compound, system, theory, remark, E_th for recoil ejection [eV], ratio of threshold recoil energy to frozen-atom removal energy
clean rutile SnO2(110) surface, "recoil ejection of O from the surface, kick 25° from the outward normal at a random open azimuth to the outermost O, which has 2 O-Sn bonds to the surface, 1.29 nm² cell at 0 K", r2SCAN molecular dynamics, not checked against measurements; not converged with the k-mesh, 6.39, 1.16
clean Mo(110) + 7.2 F/nm², "recoil ejection of MoF from the surface, outward-normal kick to the whole MoF group incl. shared ligands, 10 Mo-Mo, 1 Mo-F and 2 F-Mo bonds to the surface, Mo 1.40 Å below the highest atom, 0.84 nm² cell, 0 K", r2SCAN molecular dynamics, this method missed its lab check on differences between elements' cohesive energies; it probably has to squeeze past another atom; the threshold for a recoil of one of its atoms alone could be quite different, 8.97, 1.04